r2SCAN gives the 11 non-hydroxyl O atoms (those within 4 Å of the defect) at interstitial H (charge -1; as a hydroxyl; nearest metals Zn at 2.6 Å, In at 2.7 Å, In at 2.7 Å, Ga at 3.0 Å and Ga at 3.3 Å) in low-density amorphous InGaZnO<sub>4</sub> (5.24 g/cm³) (remark: not checked against measurements; a learned potential made the glass; metals trap two of the electrons, and in HSE06 such forms are almost never as stable as charge +1; includes a lasting rearrangement of the glass; without the cell's charged background, about 0.2 eV higher per unit of positive charge) a site-averaged initial-state O 1s CLBE shift relative to the same sites without the defect of -0.06 eV.